Calculated properties

## rutile tin(IV) oxide, under biaxial strain of +3% in the (001) plane, other dimensions fixed
HSE06@PBE results
computed lowest direct bandgap: 2.191 eV
observed: unstrained SnO2 (rutile, P42/mnm): band gap 3.6 eV (direct, low temperature)